DFT results

Pd$_5$Zn$_6$(110) slab (space group C2/m), 10.5 Å film by SOGGA (remark: doubtful: it includes the strain energy of another functional's geometry) → surface energy σ 1.5 J/m^2
Mg$_5$Pt$_6$Al(001) slab (space group Immm), 18.7 Å film by r²SCAN+SOC (remark: doubtful: it includes the strain energy of another functional's geometry) → surface energy σ 1.6 J/m^2
ScZr$_2$N$_3$(10$\bar{1}$0) slab (space group P$\bar{3}$m1), 11.1 Å film by SevenNet-0 (machine-learned potential) → surface energy σ 2.5 J/m^2
MoZn$_3$(111) slab (space group Pm$\bar{3}$m), 6.6 Å film by PET-OMat-S (machine-learned potential) → surface energy σ 1.7 J/m^2
HfAu5 (space group C2/m), (100) surface, 4.4 Å film by DFT (PBEsol) → surface energy σ 1.2 J/m^2
HfRuPtSi$_2$(100) slab (space group I$\bar{4}$m2), 7.9 Å film by DFT-LDA (remark: doubtful: it includes the strain energy of another functional's geometry) → surface energy σ 2.4 J/m^2
Zr$_2$TaGe$_2$(100) slab (space group P4/mbm), 10.4 Å film by DFT (r2SCAN) → surface energy σ 2.5 J/m^2
potassium hexafluoroplatinate(V) (space group R$\bar{3}$), (11$\bar{2}$0) facet, 7.4 Å film by N12 (remark: doubtful: it includes the strain energy of another functional's geometry) → surface energy σ 0.0 J/m^2
KMnTe$_2$(100) slab (space group I$\bar{4}$m2), 10.7 Å film by vdW-DF-C09 (remark: doubtful: it includes the strain energy of another functional's geometry) → surface energy σ 0.6 J/m^2
ZrCu$_3$(0001) slab (space group P6$_3$/mmc), 10.4 Å film by DFT (PBEsol) → surface energy σ 1.9 J/m^2
NbNi2Sn (space group Fm-3m), (110) surface, 6.5 Å film by DFT (PBEsol) → surface energy σ 1.7 J/m^2
La$_3$Si$_2$C$_2$(100) slab (space group I4/mmm), 7.6 Å film by r²SCAN+SOC (remark: doubtful: it includes the strain energy of another functional's geometry) → surface energy σ 1.2 J/m^2
AgInZrTe$_3$(010) slab (space group P2$_1$/m), 4.1 Å film by DFT-LDA (remark: doubtful: it includes the strain energy of another functional's geometry) → surface energy σ 0.4 J/m^2
RuCuGa$_2$(110) slab (space group P4/mmm), 6.6 Å film by DFT (PBEsol) → surface energy σ 1.3 J/m^2
Ru$_2$CuAl$_3$(100) slab (space group Pmma), 10.4 Å film by DFT (PBEsol) → surface energy σ 2.2 J/m^2
TaV$_4$Ga$_3$(100) slab (space group Immm), 8.5 Å film by HISS (remark: doubtful: it includes the strain energy of another functional's geometry) → surface energy σ 2.3 J/m^2
YAsS(010) slab (space group Pnma), 9.4 Å film by DFT (PBEsol) → surface energy σ 1.3 J/m^2
BaZn$_2$AlGe(100) slab (space group I4mm), 13.3 Å film by MACE-MPA-0 (machine-learned potential) → surface energy σ 0.7 J/m^2
Rh2O3 (space group Pbcn), (100) surface, 3.6 Å film by CHGNet 0.3.0 (machine-learned potential) → surface energy σ 0.7 J/m^2
TiCoNiCu(110) slab (space group P4mm), 8.4 Å film by DFT (PBEsol) → surface energy σ 2.1 J/m^2
TiPdSi(001) slab (space group Pnma), 11.0 Å film by DFT (r2SCAN) → surface energy σ 2.4 J/m^2
BaCuPS$_4$(100) slab (space group I$\bar{4}$), 16.9 Å film by SCAN+rVV10 (remark: doubtful: it includes the strain energy of another functional's geometry) → surface energy σ 0.3 J/m^2
Ca$_2$Pd$_3$Sb(10$\bar{1}$0) slab (space group P6$_3$/mmc), 14.5 Å film by r²SCAN+SOC (remark: doubtful: it includes the strain energy of another functional's geometry) → surface energy σ 1.0 J/m^2
Rh5Pt (space group P4/mmm), (110) surface, 3.8 Å film by DFT (r2SCAN) → surface energy σ 2.5 J/m^2
BeZn$_3$Se$_4$(11$\bar{2}$0) slab (space group R3m), 5.8 Å film by HISS (remark: doubtful: it includes the strain energy of another functional's geometry) → surface energy σ 0.4 J/m^2
Fe$_3$PtNi$_2$(100) slab (space group Cmmm), 5.4 Å film by MACE-MPA-0 (machine-learned potential) → surface energy σ 2.2 J/m^2
IrIn$_5$(100) slab (space group I4/mcm), 3.5 Å film by BEEF-vdW (remark: doubtful: it includes the strain energy of another functional's geometry) → surface energy σ 0.6 J/m^2
Cd$_2$HgTe$_3$(010) slab (space group Imm2), 6.9 Å film by DFT (PBEsol) → surface energy σ 0.3 J/m^2
lanthanum cobalt oxyphosphide(100) slab (space group P4/nmm), 7.8 Å film by DFT-LDA (remark: doubtful: it includes the strain energy of another functional's geometry) → surface energy σ 1.2 J/m^2
vanadium(III) oxyfluoride(001) slab (space group P4$_1$2$_1$2), 12.1 Å film by DFT (PBEsol) → surface energy σ 1.3 J/m^2
hexagonal sodium phosphide(10$\bar{1}$0) slab (space group P6$_3$/mmc), 12.8 Å film by DFT (PBEsol) → surface energy σ 0.8 J/m^2
Ag$_2$Cu$_5$(100) slab (space group I4/mmm), 6.9 Å film by MACE-MPA-0 (machine-learned potential) → surface energy σ 1.2 J/m^2